DFT results

Within r2SCAN+rVV10, the (11-1) face of molybdomenite (lead selenite) is found to have a surface energy γ of 0.39 J/m2.

orthorhombic BaSiTeSe₂ (011) in Pnma was studied in r2SCAN, where its surface energy γ equals 0.29 J/m2.